First-principles data

| crystal | symmetry | theory | shear elastic modulus [GPa] | modulus of elasticity [GPa] |
|---|---|---|---|---|
| half-Heusler HfPtPb | F-43m, #216 | r²SCAN+rVV10 | 61 | 161 |